First-principles data

Compound & Space group & Case & Functional & Remark & Ionization potential [eV] \\
\hline
CsMnInCl6 & P312 & (11-20) surface, 13.1 Å film & r²SCAN+rVV10 & - & 6.6 \\
ZnInAsSe & R3m, No. 160 & (11$\bar{2}$0) face, film thickness 16.7 Å & HSE06 hybrid DFT & - & 5.6 \\
titanium(IV) selenide & Fd$\bar{3}$m, No. 227 & (001) face, film thickness 10.0 Å & r²SCAN+SOC & - & 5.6 \\
CaCuAs & I41md & (110) surface, 7.2 Å film & DFT-LDA & - & 4.2 \\
CaLa2ThN4 & I4/mmm & (100) surface, 5.1 Å film & HLE16 & - & 3.4 \\
TlCuSe & P4/nmm & sheet, 1 layer & HSE06 hybrid DFT & - & 3.4 \\
Cs$_2$GeI$_4$ & I4/mmm, No. 139 & (100) face, film thickness 5.8 Å & DFT (PBEsol) & - & 4.8 \\
Li$_4$SSe & P4/mmm, No. 123 & (101) face, film thickness 16.7 Å & r2SCAN meta-GGA & doubtful: the cell may not be fully relaxed & 4.8 \\
Hg$_2$ZnTe$_3$ & P3m1, No. 156 & (11$\bar{2}$0) face, film thickness 9.0 Å & OFR2 & - & 5.1 \\
uranium diarsenide & P4/nmm, No. 129 & (100) face, film thickness 3.9 Å & DFT (PBEsol) & - & 5.3 \\
CsAc$_2$F$_7$ & Cmmm, No. 65 & (100) face, film thickness 7.8 Å & HISS+SOC & - & 9.3 \\
Sn4PtS5Se5 & Cm & sheet, 1 layer & optPBE-vdW & doubtful & 6.1 \\
ZrSnS$_4$ & Imma, No. 74 & (110) face, film thickness 7.7 Å & DFT-LDA & - & 6.4 \\
GaAsO4 & C2221 & (110) surface, 10.0 Å film & LAK & - & 8.5 \\
GeSi$_2$O$_6$ & C2/c, No. 15 & (010) face, film thickness 11.1 Å & r2SCAN meta-GGA & - & 6.9 \\
SnGeO$_4$ & I4$_1$md, No. 109 & (110) face, film thickness 9.2 Å & optB88-vdW & - & 8.0 \\
CaHOF & Pmn2$_1$, No. 31 & (100) face, film thickness 7.0 Å & DFT (PBEsol) & - & 6.1 \\
BeZnS2 & Pmn21 & (110) surface, 9.7 Å film & DFT (PBEsol) & - & 5.7 \\
Ra2PdO3 & Immm & (100) surface, 7.9 Å film & MGGAC & - & 1.8 \\
MgCdHg$_3$Te$_5$ & Imm2, No. 44 & (010) face, film thickness 6.9 Å & r2SCAN meta-GGA & - & 5.1 \\
La$_2$Hf$_2$O$_5$Se$_2$ & I4/mmm, No. 139 & (101) face, film thickness 12.0 Å & r2SCAN meta-GGA & - & 4.1 \\
Cs$_2$TiF$_4$Cl$_2$ & C2/m, No. 12 & (010) face, film thickness 6.9 Å & DFT-LDA & - & 7.2 \\
Hg2Zn2S3Se & Cm & (010) surface, 8.0 Å film & WC & - & 5.7 \\
Ag$_2$HgGeS$_2$Te$_2$ & Fmm2, No. 42 & (110) face, film thickness 15.0 Å & HSE12 & doubtful: this k-mesh is coarse for a metal & 5.6 \\
SbGaTe3 & P21/m & sheet, 1 layer & r2SCAN meta-GGA & - & 4.9 \\
YScInN3 & P4/nmm & (100) surface, 6.6 Å film & HSE06 hybrid DFT & - & 4.2 \\
Al$_2$PSb & I$\bar{4}$2d, No. 122 & (110) face, film thickness 6.2 Å & BEEF-vdW & - & 5.4 \\
LiTlHgTe$_2$ & C2/m, No. 12 & (001) face, film thickness 9.1 Å & N12 & - & 4.4 \\
Tl2SeI4 & I4/mmm & (101) surface, 17.6 Å film & HSE06 hybrid DFT & - & 5.8 \\
Cu$_2$ZrS$_3$ & C2/m, No. 12 & (001) face, film thickness 19.2 Å & r2SCAN meta-GGA & - & 4.8 \\
KHSe3 & P-1 & (001) surface, 18.9 Å film & HSE06 hybrid DFT & - & 5.4 \\
SiP & R3m & sheet, 4 layers & r²SCAN+D3(BJ) & doubtful & 5.3 \\